Computed values

compound & symmetry & system & method & density of states N(E) averaged over approximately E$_{F}$ ± 0.2 eV [states/eV per atom] \\
\hline
cubic YScZnIn & No. 216 & (110) surface, 10.0 Å thin film & r²SCAN+rVV10 & 0.854 \\
hexagonal Sc$_{3}$RhGa$_{3}$Si$_{2}$ & No. 189 & (10-10) surface, 22.6 Å thin film & DFT (r2SCAN) & 0.319 \\